{"compound": "amorphous InGaZnO4 quenched at 3 K/ps", "system": "O atom (neighbours Zn at 1.95 Å (which has 3 O), Zn at 1.95 Å (4 O), Zn at 2.09 Å (5 O), In at 2.10 Å (5 O); 2.7 Å from the defect) at an O vacancy holding two H (charge 0; as two H on metals; the missing O was bonded to 1 In, 1 Ga and 1 Zn; nearest metals Zn at 2.1 Å, In at 2.1 Å, Zn at 2.7 Å, Ga at 3.0 Å and Ga at 3.1 Å)", "method": "r²SCAN", "remark": "such values missed their lab check; a learned potential made the glass", "¹⁷O quadrupolar coupling constant C_Q [MHz]": -2.15, "EFG tensor asymmetry": 0.74}